First-principles data

Crystal, Symmetry, System, Functional, Remark, Result
CrPtSe4, P2/m, -, rev-vdW-DF2, -, mean density of states in a window of roughly ±0.2 eV centred on EF 0.435 states/eV per atom; spin polarization ratio near the Fermi energy 32.67 %; largest on-site spin moment 2.675 Bohr magnetons
spinel manganese gallate, -, -, optB86b-vdW+U, doubtful, directionally averaged hole effective mass (harmonic mean) 1.330 mₑ
WAg, Cmmm, pressure: 2.5 GPa, DFT (PBEsol), -, b 4.345 angstrom; unit-cell parameter c 4.804 angstrom; volumetric mass density 15.24 g/cm^3; average nearest-neighbor distance 2.653 angstrom; shortest bond length from W to its first coordination sphere 2.653 angstrom; relative change in volume ΔV/V0 -1.257 %
CaCdGeP2, P63mc, -, r2SCAN meta-GGA, without LO-TO splitting, highest-frequency Γ mode without LO–TO splitting 311 1/cm
PtCu, Pm-3m, -, PW91, -, mean density of states in a window of roughly ±0.2 eV centred on EF 1.011 states/eV per atom; mean carrier speed at the Fermi energy 3.152 10⁵ m/s; relative energy E_rel (reference: Cmmm structure) -11.00 meV atom⁻¹
HfZrO4 (HZO), P-4m2, "ε = +3.6% along [001], all other strain components zero", DFT (PBEsol), without LO-TO splitting, highest-frequency Γ mode without LO–TO splitting 652 1/cm
CdZn5O6, Cm, +0.8% (100) biaxial strain, DFT (PBE), -, mean atomic volume 13.1 Å3/atom
SiIn, Fm-3m, -, DFT (PBE), -, mean atomic volume 22.4 Å3/atom
Ca2YInSe5, Cmc21, -, DFT (PBEsol), -, calculated Eg (direct) 1.327 eV
HfZrCoP, Pm, -, DFT (PBE), -, E_f -0.95 eV/atom
PtNiSi2, Pmc21, +0.8% (010) biaxial strain, DFT (PBE), -, E_strain 1.392 meV atom⁻¹; avg. in-plane stress (+ = tension) 1.998 GPa
Ag3Cu3AlSn, Pm, +2.4% (001) biaxial strain, r2SCAN meta-GGA, -, calculated electronic band gap 0.00 eV
TiSi2O6, C2, -2% [010] uniaxial strain, DFT (PBEsol), doubtful, conduction-band effective mass 6.81 mₑ
NaAlTe2, I4/mcm, -1.5% biaxial strain in the (001) plane, WC, doubtful, directionally averaged hole effective mass (harmonic mean) 0.462 mₑ
MgZn5O6, R3, pressure: 6 GPa, DFT (PBE), -, relative change in volume ΔV/V0 -4.073 %
Rb2PtC2, P-3m1, at the lattice parameters of K2PtC2, DFT (PBE), doubtful, directionally averaged hole effective mass (harmonic mean) 0.354 mₑ